GFN1-xTB (tight binding) run on ordered AlP₀.₇₅As₀.₂₅ (R3m, no. 160), strained +4.5% in shear between [0001] and [11-20] finished: E(ε) − E(0) = 4.137 meV per atom, shear component of the stress tensor = 1.368 GPa